Crystal & Space group & System & Functional & Remark & Formation energy [eV atom⁻¹] \\
\hline
Co1 Pt1 Si2 Zr1 & F222 & - & HSE06 & - & -0.84 \\
Al5 Ga1 Ir6 & Cmmm & - & r2SCAN+rVV10 & doubtful: it includes the strain energy of another functional's geometry & -0.91 \\
In6AlAs5Sb2 & R3m & - & PET-OMAD-S (machine-learned potential) & - & -0.15 \\
La2TeS & R-3m & - & HSE06 & - & -2.10 \\
Cd2 Mg3 Te6 Zn1 & P$\bar{4}$m2 & - & PBEsol & - & -0.59 \\
Ni2 Pd1 Si4 Zr1 & Pm & - & r2SCAN & doubtful: it includes the strain energy of another functional's geometry & -0.47 \\
B3 Mn5 & I4/mcm & - & PBEsol & - & -0.46 \\
Au8 Sn1 Zn2 & C2/m & - & r2SCAN+SOC & doubtful: it includes the strain energy of another functional's geometry & -0.10 \\
CaCoAuSi2 & I-4m2 & - & WC & doubtful: it includes the strain energy of another functional's geometry & -0.50 \\
ordered Ta$_{0.5}$Nb$_{0.5}$W & Fm$\bar{3}$m & - & HSE06 & - & -0.07 \\
Ag1 Au2 Ca1 In3 Y2 & Cm & - & BEEF-vdW & doubtful: it includes the strain energy of another functional's geometry & -0.58 \\
O7 S1 W4 & R3 & - & revTPSS & doubtful: it includes the strain energy of another functional's geometry & -1.28 \\
Li2ZnGeS4 & I-42m & - & SevenNet-l3i5 (machine-learned potential) & - & -0.89 \\
As2 B1 In2 P1 & Pm & - & r2SCAN & - & -0.03 \\
ordered Ca$_{3}$As$_{1.5}$P$_{0.5}$ & Cm & - & PBEsol & - & -1.14 \\
As2 S2 Sb4 Se1 & P$\bar{1}$ & atomic ordering with P$\bar{1}$ symmetry & r2SCAN & doubtful: it includes the strain energy of another functional's geometry & -0.07 \\
Ba1 Si1 Zn2 & Cmcm & - & PBEsol & - & -0.24 \\
Ag3 Ni1 Rh2 & C2/m & - & MACE-MPA-0 (machine-learned potential) & - & 0.25 \\
Au1 Cd1 Pd2 Zn1 & Cmcm & - & HSE06 & - & -0.53 \\
I3 Pb1 Rb1 & R$\bar{3}$c & - & HSE06 & - & -1.16 \\
Bi2 Ge2 S5 & P3m1 & 21% unlike-species pairs, P3m1 ordering & LDA & doubtful: it includes the strain energy of another functional's geometry & -0.41 \\
Ta3Co4Cu & Pmmm & - & MACE-MPA-0 (machine-learned potential) & - & -0.13 \\
I4 K1 La1 & P4/mmm & - & PET-MAD-S 1.6 (machine-learned potential) & - & -1.86 \\
TiMnPtZn & I-4m2 & - & r2SCAN & doubtful: it includes the strain energy of another functional's geometry & -0.50 \\